Computed values

Within r2SCAN+rVV10, AgTaWO₆ (space group R3, No. 146) is found to have a density ρ of 8.24 g/cm^3, an E_hull (compound itself excluded from the hull) of 28 meV atom⁻¹ and a cohesion energy of 6.39 eV per atom.
Within r2SCAN+rVV10, half-Heusler TiPtGe (space group F4̄3m, No. 216) is found to have a magnetic moment of 0.00 μ_B/atom.
Within Boltzmann equation in r2SCAN, zircon-type tantalum orthoborate is found to have an off-diagonal share of the lattice thermal conductivity at 300 K from r2SCAN Boltzmann transport of 1.00 %, a ratio of largest to smallest principal lattice thermal conductivity at 300 K from the phonon Boltzmann equation at the r²SCAN level of 1.20, a smallest principal value of the lattice thermal conductivity tensor at 300 K from the Boltzmann transport equation with r²SCAN of 43.13 W m⁻¹ K⁻¹, a r2SCAN average phonon linewidth-to-frequency ratio at 300 K of 0.6 % and an average lattice thermal conductivity at 300 K (r2SCAN) of 46.02 W m⁻¹ K⁻¹.
The (105) facet of Y₅As₄S (space group Immm, No. 71) was studied in DFT (r2SCAN), where its E_vac − EF equals 3.33 eV.